Computed values

* amorphous Al2O3 surface with an OH density of 7.2 nm⁻², Mo(CO)6 adsorbed on a full inhibitor layer of hexafluoroacetylacetone (enol) (bound by Hhfac + OH* → C5HO2F6* + H2O; 2.7 per nm²), 1.11 nm² periodic slab model: r2SCAN+rVV10 (remark: one patch of a glass that a learned potential made; the slab has a lower form) minimum interatomic distance between O of the adsorbed molecule and H of the inhibitor layer 2.49 Å, height of the precursor's Mo relative to the undisturbed layer's topmost non-H atom 1.5 Å, net charge of the adsorbed molecule by Bader charge analysis 0.00 e
* gaseous WCp(CO), name: carbonyl(cyclopentadienyl)tungsten: ωB97X-D3(BJ) (remark: a ground state's spin is unsure) energy of zero-point vibrations 2.514 eV
* tetragonal (P42/nmc) HfO2, clamped to the polar phase's (011) plane at 0% biaxial strain, in its own lowest orientation: r2SCAN (remark: not checked against measurements) tr(ε_∞)/3 4.72
* the gas-phase ligand exchange MoF6 + BH3 → MoHF5 + BH2F: PBE0-D3(BJ)//ωB97X-D3(BJ) (remark: not checked against measurements) enthalpy of the singlet transition state relative to the separated reactants at 298 K 20.3 kJ mol⁻¹
* Ru(0001) (clean surface), reaction RuO4 → RuO3* + O* at a full inhibitor layer of pivalic acid (bound by tBuCOOH → C5H9O2* + ½ H2; 3.8 per nm²), 1.57 nm² periodic slab model: optB88-vdW//r2SCAN+rVV10 (remark: not checked against measurements; from a constrained structure, not a true saddle; its electronic state is in doubt; the inhibitors move aside, over an unknown barrier) E_TS relative to the separated reactants -4.14 eV, E_a from the adsorbed state 0.03 eV, transition-state destabilization by the inhibitor (positive if raised), inhibited minus uninhibited surface at their respective best sites 0.42 eV
* Cs2AgAuCl6 in Fm-3m, geometry optimized at the r²SCAN level: r2SCAN (remark: without dispersion, so weakly bound layers or chains may lie too far apart) ballistic conductance per unit area across the (001) plane 0.176 ×10¹⁵ S/m², ballistic conductance per unit area across the (110) plane 0.201 ×10¹⁵ S/m², ballistic conductance per unit area across the (111) plane 0.203 ×10¹⁵ S/m²
* initially bare TiN(100), after replacing 1.4 N per nm² by 2 O each, reaction N(surface) + O2(g) → 2 O(surface) + 1/2 N2(g), 0.71 nm² cell: RPBE//r2SCAN+rVV10 (remark: not checked against measurements; a rebuilt layer, which a real surface needn't reach) average reaction energy from zero to this coverage -5.16 eV
* Al(CH3)I* → Al(CH3)* + I* step on the Al-terminated γ-TiAl(110) slab: harmonic transition-state theory on RPBE//rev-vdW-DF2 log10(k_f/s⁻¹) at 200 °C 12.0, log10(k_f/s⁻¹) at 300 °C 12.1, log10(k_f/s⁻¹) at 400 °C 12.1, lg(k_rev/s⁻¹) at 300 °C, site-normalised, unit coverages 11.2
* gas-phase dissociation SiCpMe2 → SiMe2 + Cp: B2GP-PLYP-D3(BJ)//ωB97X-D3(BJ) (remark: not checked against measurements) bond dissociation energy at 0 K 2.10 eV
* Si–H bond oxidation by peracetic acid (PAA) in water for the SiH(GeH3)2-H cluster model of SiGe, one-step oxidation, [etchant] = 1 M, 3 extra explicit H2O: PBE0-D3(BJ)/SMD//B3LYP-D4 (remark: this method missed its lab check; B3LYP-D4 and ωB97M-V disagree, so the saddle may be misplaced) Gibbs energy of activation at 25 °C taken as the largest increase from the reactants or any preceding minimum 112.5 kJ mol⁻¹, log10 of the Eyring rate constant per bond (s⁻¹) at 25 °C and 1 M etchant -6.9
* gaseous TaCl4(OtBu), name: (tert-butoxo)tetrachlorotantalum: binary-encounter-Bethe (BEB) theory on Hartree-Fock orbitals with an ωB97M-V threshold (remark: not checked against measurements; its ionization threshold is unsure; Hartree-Fock's electronic state may differ from DFT's) maximum total electron-impact ionization cross section 26.4 Å², E(σ_max) for electron-impact ionization 76 eV
* layered hexagonal polymorph of Al0.75Sc0.25N (kept unbuckled) with beryllium on 12.5% of the metal sites and 4.17% of the nitrogen sites vacant for charge balance, stress-free, Al30Sc12Be6N46 SQS supercell, one configuration: HSE06 on r2SCAN+rVV10 geometries (remark: not checked against measurements) energy relative to the wurtzite phase 103.1 meV per formula unit
* CH3C(C)CH2(a) → CH3C(C)CH(a) + H(a) on the Rh(111) facet: harmonic transition-state theory on RPBE//rev-vdW-DF2 log10(k_f/s⁻¹) at 200 °C 7.9, log10(k_f/s⁻¹) at 300 °C 8.8, log10(k_f/s⁻¹) at 400 °C 9.5, lg(k_rev/s⁻¹) at 300 °C, site-normalised, unit coverages 8.2
* underdense amorphous InGaZnO4 of density 5.53 g/cm³, O atom (neighbours Ga at 1.83 Å (which has 4 O), Ga at 1.87 Å (3 O), Zn at 1.90 Å (4 O); 3.48 Å from the defect) at an O vacancy (charge 0; the missing O was bonded to 3 In and 1 Ga; nearest metals In at 1.5 Å, Ga at 1.8 Å, In at 2.6 Å, In at 2.7 Å and Ga at 3.2 Å): HSE06 on r2SCAN geometries (remark: such values missed their lab check; a learned potential made the glass; includes a lasting rearrangement of the glass) C_Q(¹⁷O) 5.84 MHz, η (EFG) 0.54
* amorphous SiO2 with 4.1 OH per nm², carrying the product of O-H* + Ru(EtCp)(dmpd) → O-Ru(EtCp)* + Hdmpd, reaction Ru(EtCp)* + H2 → RuH* + EtCpH, 1.45 nm² cell: ωB97M-V//r2SCAN+rVV10 (remark: not checked against measurements; a structure isn't fully relaxed; one patch of a glass that a learned potential made; the precursor's own reaction is doubtful; the reference surface isn't in its lowest form; the reference surface relaxed to a lower form; the slab has a lower form) reaction energy from the separated reactants to the separated products 3.51 eV, energy of desorption of the volatile product 3.35 eV
* ZrO2 (tetragonal, P42/nmc, (100) orientation) between the Ti-terminated (111) faces of two TiN electrodes shorted together, 8 cation planes thick, clamped to the polar phase's lattice, pseudocubic indices, fourfold axis in the plane along the polar phase's long axis, rock-salt TiN strained to fit the film, abrupt single-domain model: r2SCAN+rVV10 (remark: not checked against measurements; a band edge is near the Fermi level in r2SCAN+rVV10, so carriers may spill into the film) normal component of the zero-field polarization for the geometry of the film's central layers, measured from centrosymmetric cubic fluorite 0.0 μC cm⁻², electric displacement D at the film center 0.0 μC cm⁻²